We ran SevenNet-0 (machine-learned potential) on SnPbGe3Si3 (Pm) (+1.6% biaxial strain in the (001) plane, other dimensions held) and found that its softest optical mode frequency at q = 0 (negative if unstable) is 41.59 cm^-1. We ran HSE12 on Hg2BC2 (I4/mmm) and found that its softest optical mode frequency at q = 0 (negative if unstable) is 49.56 cm^-1. When NaLiCdTiO<sub>4</sub> (No. 82) ((001)-plane biaxial strain: +3%) is calculated with r²SCAN, the softest optical mode frequency at q = 0 (negative if unstable) is 132.6 cm^-1, the mean electronic dielectric constant ε<sub>∞</sub> is 3.402, the static refractive index n(0) averaged over directions is 1.844 and the optical anisotropy Δn (n<sub>e</sub> − n<sub>o</sub>) is 0.024. We ran r²SCAN on K2AgAuTe2 (P-6m2) and found that its softest optical mode frequency at q = 0 (negative if unstable) is 33.13 cm^-1. We ran GGA-PBEsol on ordered Ge<sub>0.1</sub>Si<sub>0.9</sub> (No. 44) and found that its softest optical mode frequency at q = 0 (negative if unstable) is 99.05 cm^-1, its mean κ<sub>lat</sub> (T = 300 K) is 49.51 W/m·K and its average κ<sub>L</sub> at 300 K (isotopically pure) is 53.15 W/m·K. Experiment gives Ge0.1Si0.9 (alloy, Fd-3m) a thermal conductivity of 10 W/(m K) (323 K, approximate value, thin film). We ran r²SCAN on Hf<sub>2</sub>GaSb<sub>3</sub> (No. 115) and found that its softest optical mode frequency at q = 0 (negative if unstable) is 76.40 cm^-1. We ran r²SCAN+D3(BJ) on ZrSn<sub>2</sub>S<sub>4</sub>Se<sub>2</sub> (No. 8) ((010)-plane biaxial strain: +1.5%) and found that its softest optical mode frequency at q = 0 (negative if unstable) is 40.79 cm^-1. When Ca<sub>3</sub>CoC<sub>4</sub> (No. 12) is calculated with LDA, the softest optical mode frequency at q = 0 (negative if unstable) is 78.83 cm^-1. We ran r²SCAN on In<sub>3</sub>AlP<sub>3</sub>Sb (No. 25) and found that its softest optical mode frequency at q = 0 (negative if unstable) is 62.68 cm^-1. We ran SevenNet-0 (machine-learned potential) on Gd<sub>3</sub>KNa<sub>2</sub>S<sub>6</sub> (No. 12) and found that its softest optical mode frequency at q = 0 (negative if unstable) is 67.16 cm^-1. When BeCuGaTe<sub>3</sub> (No. 8) is calculated with r²SCAN, the softest optical mode frequency at q = 0 (negative if unstable) is 58.97 cm^-1. We ran PET-OMat-S (machine-learned potential) on CaPtSiGe<sub>2</sub> (No. 107) ((110)-plane biaxial strain: -1.2%) and found that its softest optical mode frequency at q = 0 (negative if unstable) is 93.62 cm^-1.